PBEsol ΔSCF on HSE06 geometries predicts that a Si atom (bonded to 2 N at 1.81 to 1.84 Å and 2 Si at 2.25 to 2.31 Å; 1.1 Å from the defect's centre; 3.7 Å into the amorphous Si3N4 from the interface at the N face (000-1) of Al0.25Ga0.75N) at an N vacancy (charge 0; spin moment 1 μB; 3.7 Å into the amorphous Si3N4 from the interface at the N face (000-1) of Al0.25Ga0.75N) in a stack of Al₀.₂₅Ga₀.₇₅N with Si₃N₄ films on its polar faces (remark: atoms' shifts narrowly missed their lab check; one small model of the interface; the carrier is trapped on other atoms nearby; the frozen core made Si's shifts 12% too large in test molecules) has an initial-state part of the Si 2p shift (relative to the mean line inside the amorphous Si3N4 without the defect) of -0.56 eV and a final-state (screening) part of the Si 2p shift (relative to the mean line inside the amorphous Si3N4 without the defect) of -0.40 eV.